Simulation summary

PBEsol+D3(BJ) gives a (111)-oriented surface of cuprite Cu2O (film 9.8 angstroms in thickness) (remark: doubtful: it includes the strain energy of another functional's geometry) a surface energy of 1.35 J/m².
LAK gives a (11-20)-oriented surface of GaAl2AsSb2 in P3m1 (film 4.3 angstroms in thickness) (remark: doubtful: it includes the strain energy of another functional's geometry) a surface energy of 0.50 J/m².
GGA-PBEsol predicts that the (010) surface of ZrP2 in Pnma (5.2 Å film) has a surface energy of 1.46 J/m².
GGA-PBE gives the (010) surface of GaAlSe3 in Cc (13.7 Å film) a surface energy of 0.34 J/m².